First-principles data

| formula | system | functional | remark | spin splitting of the conduction band edge (minority minus majority) [eV] |
|---|---|---|---|---|
| Mo-doped Zn2SnO4 (P4122), 12.5% Mo_Zn, 3.1×10²¹ cm⁻³ | neutral impurity under periodic boundary conditions, site surrounded by 6 O, cell held at the undoped r2SCAN lattice, without spin-orbit coupling | HSE06 on r2SCAN geometries | not checked against measurements; unreliable, as the coarse k-mesh may polarize the carriers falsely | 0.024 |